crystal	system	theory	remark	result
bare Cu(111) slab	reaction RuO4 → RuO3* + O* at a full inhibitor layer of 1,3-dimethylimidazol-2-ylidene (bound by IMe → C5H7N2* + ½ H2; 3.4 per nm²), less one molecule per cell,, A = 1.48 nm², P = 10 Pa	transition-state theory on r²SCAN+rVV10	not checked against measurements; the inhibitors move aside, over an unknown barrier; the product can fall back, so it assumes a further step that takes 1 s; with estimated vibrations	lg(r<sub>net</sub> / s⁻¹) per site, competing pathways excluded, T = 150 °C -4.5; lg(r<sub>net</sub> / s⁻¹) per site, competing pathways excluded, T = 250 °C -3.5; lg(r<sub>net</sub> / s⁻¹) per site, competing pathways excluded, T = 350 °C -2.8
amorphous In-Zn oxide (In:Zn = 1:5)	O atom (bonded to 1 In and 3 Zn; 3.93 Å from the defect) at an O vacancy (charge +2; the missing O was bonded to 4 Zn; nearest metals Zn at 2.1 Å, Zn at 2.5 Å, Zn at 2.6 Å, Zn at 2.7 Å and Zn at 3.7 Å)	DFT-r2SCAN	not checked against measurements; a learned potential made the glass; includes a lasting rearrangement of the glass; without the cell's charged background, about 0.2 eV higher per unit of positive charge; with the core hole its sign may differ	initial-state oxygen 1s core-electron binding energy minus its mean value in the film without defects -0.24 eV; O 1s binding energy shift in the initial-state approximation, relative to the same atom without the defect 0.32 eV